Calculated properties

1. H-covered Si(110), reaction SnCl4(g) + H* → SnCl3* + HCl(g) (exchange with a surface group; the two bonds swap partners) at a surface Si atom, 1.25 nm² cell: r²SCAN+rVV10 (remark: not checked against measurements) adsorption energy of the reactant before it reacts (negative values mean binding) -0.33 eV, reaction energy ΔE, separated reactants → separated products -0.03 eV, energy of the adsorbed products relative to the separated reactants, before desorption -0.30 eV, energy required to desorb the gaseous product 0.27 eV